Computed values

When an Er3Si5/silicon(001) stack, with segregated As is calculated with r2SCAN with HSE06 band edges (remark: this method failed its lab check; 4f levels left out), the n-type Schottky barrier is 0.27 eV and the p-type Schottky barrier is 0.85 eV.

We ran a dielectric-dependent hybrid + spin-orbit coupling on the LaY0.25Al0.75O3–LaSc0.5Ga0.5O3 heterointerface, (001) orientation, at the in-plane lattice constant of SrTiO3 and found that its valence band offset ΔEv (positive if lower in LaSc0.5Ga0.5O3) is -0.020 eV, its calculated band gap of LaY0.25Al0.75O3 is 6.404 eV and its calculated band gap of LaSc0.5Ga0.5O3 is 6.711 eV.

When a TiNi3/gallium arsenide (110) stack is calculated with r2SCAN with HSE06 band edges (remark: this method failed its lab check), the n-type Schottky barrier is 0.53 eV and the p-type Schottky barrier is 0.70 eV.

When cubic zinc selenide (110) on a cubic silicon(110) substrate is calculated with r2SCAN+rVV10, the ideal work of separation is 1.99 J m-2, the shortest nearest-neighbour distance across the interface is 2.33 Å and the interface dipole Δ is -0.32 eV.